Computed values

With HSE06 on r²SCAN+rVV10 geometries, we obtain for a free-standing (100) film of 8 cation layers cut from non-polar orthorhombic (Pbcn) ZrO2 (indexed on a 5.0 × 5.6 × 5.2 Å cell, bare) (remark: not checked against measurements; the Pbcn crystal isn't quite a minimum; it may have no barrier to the lower form; only metastable) a surface energy per unit area (mean of both faces) of 1.97 J/m2, an excess energy over the monoclinic bulk crystal (space group P21/c) of 559.1 meV per cation and a magnitude of the vacuum-level offset between the two faces of 0.00 eV. With LDA on r²SCAN+rVV10 geometries, we obtain for a freestanding (001)-oriented Hf$_{0.5}$Zr$_{0.5}$O$_2$ thin film 6 cation layers thick, cut from the ferroelectric orthorhombic Pca2_1 phase (polar axis c, Hf and Zr in alternate planes, with 3 H2O taken up on each face and 1 × (H⁺ taken off on the positive face and H⁺ added on the negative face) per 26 Å² cell) (remark: not checked against measurements) a surface energy per unit area (mean of both faces, relative to the crystal and free H2O at 0 K) of -1.13 J/m2, an energy with respect to the bulk monoclinic (P21/c) phase and isolated H$_2$O at 0 K of -266.5 meV per cation and a ΔE$_{bulk}$ of the parent phase relative to the m-phase (P21/c) of 43.9 meV per cation. With one-shot HSE06 on r²SCAN+rVV10 orbitals and geometries, we obtain for an unsupported 7-cation-layer HfO$_2$ (100) slab cleaved from the monoclinic P21/c phase (bare) (remark: not checked against measurements) a surface energy per unit area (mean of both faces) of 2.04 J/m2 and an excess energy over the monoclinic bulk crystal (space group P21/c) of 495.7 meV per cation. Calculations on a free-standing (100) film of 6 cation layers cut from β (C2/m) Ga2O3 (indexed on a 12.2 × 3.0 × 5.8 Å cell, 2×1 cell, with 2 × (O replaced by 2 F) on each face per 35 Å² cell) with LDA on r²SCAN+rVV10 geometries (remark: not checked against measurements) yield a surface energy per unit area (mean of both faces, relative to the crystal and free HF and H2O at 0 K) of 0.14 J/m2, an energy relative to the bulk β (C2/m) phase and free HF and H2O at 0 K of 25.9 meV per cation, a ΔE per O → 2 F exchange vs. the bare slab (HF in, H$_2$O out, negative if favorable) of -0.699 eV and a magnitude of the vacuum-level offset between the two faces of 0.00 eV. With HSE06 on r²SCAN+rVV10 geometries, we obtain for a free-standing rock-salt (Fm-3m) MgO(110) slab with 10 cation layers (at -2% biaxial strain, bare) (remark: not checked against measurements) a surface energy per unit area (mean of both faces, relative to the equally strained crystal) of 2.45 J/m2, an energy relative to the bulk rock salt (Fm-3m) phase without strain of 388.9 meV per cation, an energy of the equally strained crystal that it was cut from relative to the bulk rock salt (Fm-3m) phase without strain of 25.3 meV per cation and a magnitude of the vacuum-level offset between the two faces of 0.00 eV. Calculations on a freestanding (0001)-oriented film of wurtzite GaN (P63mc, 3 cation layers thick) (2×2 cell, with 3 × (OH⁻ added on the positive face and H⁺ added on the negative face) per 35 Å² cell) with r²SCAN+rVV10 (remark: not checked against measurements) yield a surface energy per unit area (mean of both faces, relative to the crystal and free H2O at 0 K) of 0.32 J/m2 and an energy relative to bulk wurtzite (P63mc) and isolated H$_2$O at 0 K of 117.1 meV per cation. Calculations on the (112) surface of cubic Al in Fm$\bar{3}$m, No. 225 (unreconstructed, vicinal to (111)) with RPBE on rescaled PBEsol geometries (remark: not checked against measurements) yield a surface energy per unit area of 0.88 J/m2. Measurements on Al (Fm-3m) find a mean surface energy of 0.98 J/m². With r²SCAN on r²SCAN+rVV10 geometries, we obtain for the 8-cation-layer α-Al$_2$O$_3$(01$\bar{1}$2) slab (corundum, R$\bar{3}$c) in vacuum (indexed on a 4.8 × 4.8 × 13.0 Å cell, with 1 HF taken up on each face per 24 Å² cell) (remark: not checked against measurements) a surface energy per unit area (mean of both faces, relative to the crystal and free HF at 0 K) of 0.49 J/m2, an excess energy over the bulk corundum-type α phase (space group R$\bar{3}$c) and isolated HF at 0 K of 94.0 meV per cation and an average adsorption energy E$_{ads}$ per HF molecule, referenced to the clean slab (negative if favourable) of -2.212 eV. Calculations on an unsupported 9-cation-layer slab model of the rutile (P42/mnm) GeO$_2$ (001) surface (bare) with LDA on r²SCAN+rVV10 geometries (remark: not checked against measurements) yield a surface energy per unit area (mean of both faces) of 2.52 J/m2, an energy relative to bulk rutile (P42/mnm) of 678.5 meV per cation and a magnitude of the vacuum-level offset between the two faces of 0.00 eV. Calculations on the (100) surface of monoclinic AlCu in C2/m, No. 12 (outer planes as cut: Cu/Al/Al/Cu at depths of 0.0/0.9/1.2/1.3 Å, axes: 12.1 × 4.1 × 6.9 Å) with rev-vdW-DF2 (remark: not checked against measurements) yield a surface energy per unit area of 1.73 J/m2. With LDA on r²SCAN+rVV10 geometries, we obtain for an unsupported 10-cation-layer slab model of the rutile (P42/mnm) TiO$_2$ (001) surface (2×2 cell, with 4 × (O replaced by NH) on each face per 84 Å² cell) (remark: not checked against measurements) a surface energy per unit area (mean of both faces, relative to the crystal and free NH3 and H2O at 0 K) of 2.32 J/m2 and an energy of reaction of the bare film with NH$_3$ to release H$_2$O, per O replaced by NH (exothermic if negative) of 0.958 eV. With r²SCAN on r²SCAN+rVV10 geometries, we obtain for a free-standing rock-salt (Fm-3m) AlN(100) slab with 6 cation layers (bare) (remark: not checked against measurements) a surface energy per unit area (mean of both faces) of 1.54 J/m2, a total energy minus that of bulk wurtzite (B4, P63mc) of 591.3 meV per cation, an energy of the crystal that it was cut from relative to the bulk wurtzite (P63mc) phase of 331.0 meV per cation and a magnitude of the vacuum-level offset between the two faces of 0.01 eV. Calculations on a freestanding (11$\bar{2}$0)-oriented film of wurtzite ZnO (P63mc, 8 cation layers thick) (bare) with PBEsol on r²SCAN+rVV10 geometries (remark: not checked against measurements) yield a surface energy per unit area (mean of both faces) of 1.05 J/m2, a total energy minus that of bulk wurtzite (B4, P63mc) of 237.8 meV per cation and a magnitude of the vacuum-level offset between the two faces of 0.01 eV. Calculations on the (4 4 $\bar{1}$) free surface of cubic AlRu in Pm$\bar{3}$m, No. 221 (unreconstructed, vicinal to (110), second lowest-energy edge termination in PBEsol at midway chemical potentials, whose least coordinated atom is Ru with 7 neighbours, with 0.5 fewer Al atoms per period than the crystal and its terraces would have) with GGA-PBEsol (remark: not checked against measurements) yield a surface energy per unit area (chemical potentials midway between the pure elements' limits) of 3.00 J/m2. Calculations on the (5 4 $\bar{3}$) free surface of MoSi$_2$ (C11b structure, unreconstructed, vicinal to (110)) with LDA on rescaled PBEsol geometries (remark: not checked against measurements) yield a surface energy per unit area of 2.68 J/m2.